Calculated properties

formula, symmetry, functional, heat of formation [eV atom⁻¹], expt.
KHoZnSe3, "Cmcm, No. 63", r²SCAN+rVV10, -1.63, -
Ag2AlAsSe4, "I-4, No. 82", r²SCAN+rVV10, -0.30, -
Hf2InC, R3m, DFT (r2SCAN), -0.79, -
Co5Ni4Pt, P1, DFT (r2SCAN), -0.02, -
Mg2Ga5Al2, "P-1, No. 2", DFT (r2SCAN), 0.04, -
Pd14CuAu, Amm2, DFT (r2SCAN), -0.01, -
NbNiAl2, "P4/mmm, No. 123", DFT (r2SCAN), -0.54, -
GaBF4, "I-42m, No. 121", DFT (r2SCAN), -2.62, -
NaMg2RhH8, "P-3m1, No. 164", DFT (r2SCAN), -0.30, -
NaCu2AmF8, "I422, No. 97", r²SCAN+U, -2.80, -
CaGa2O4, "Pbcm, No. 57", DFT (r2SCAN), -2.38, -
RbAgPuTeSe2, "P21/m, No. 11", r²SCAN+rVV10, -1.22, -
Ca2Mn12P7, P-6, DFT (r2SCAN), -0.68, -
Ti3In, "Pm-3m, No. 221", DFT (r2SCAN), -0.19, -
Ca6Pd2O, P21/c, DFT (r2SCAN), -1.03, -
Pd4InGa3, R3, DFT (r2SCAN), -0.61, -
Mg5AuGa4, "P4/mmm, No. 123", DFT (r2SCAN), -0.22, -
C6H5N3O2, "P212121, No. 19", r²SCAN+rVV10, 0.04, -
ScNi2Zn, "Fm-3m, No. 225", DFT (r2SCAN), -0.40, -
MoZnSn4, I4/mcm, DFT (r2SCAN), 0.08, -
Ra2AcBiO6, R-3, DFT (r2SCAN), -2.51, -
RhTe, P21/c, DFT (r2SCAN), -0.40, -
SrLaPd4Sn2, "P-6m2, No. 187", DFT (r2SCAN), -0.80, -
V4C2AsP, "P-6m2, No. 187", DFT (r2SCAN), -0.70, -
Ti6MoCo5, "Immm, No. 71", DFT (r2SCAN), -0.35, -
WTe2, "P-6m2, No. 187", r²SCAN+rVV10, -0.05, "WTe2 (Pmn21): formation enthalpy = -38 kJ/mol (single crystal, 298.15 K, fluorine combustion calorimetry)"
Ca2CuAg, "P4/mmm, No. 123", DFT (r2SCAN), -0.13, -
La12MgNi6, "Im-3, No. 204", DFT (r2SCAN), -0.22, -
FrTl3Br8, "P-3m1, No. 164", r²SCAN+rVV10, -0.82, -
Rb3PmHo2Se6, "C2/m, No. 12", r²SCAN+rVV10, -2.03, -
Y2Ag2Sn, P4/mbm, DFT (r2SCAN), -0.47, -
Cu5Sn, "C2, No. 5", DFT (r2SCAN), 0.05, -